crystal & space group & case & method & result \\
\hline
AcO & F-43m, no. 216 & - & r²SCAN+rVV10 & G-modulus 38 GPa; E-modulus 98 GPa \\
CsLiHfTe3 & Cmcm & (011) surface, slab: large & the study of adsorption in HSE06+D4 (starting from r²SCAN+rVV10's structures) & E_ads of CO (HSE06+D4) -0.88 eV \\